DFT results

Compound, Space group, Method, Bulk modulus [GPa]
VLiRb2O4, Cmc21, DFT-r2SCAN, 38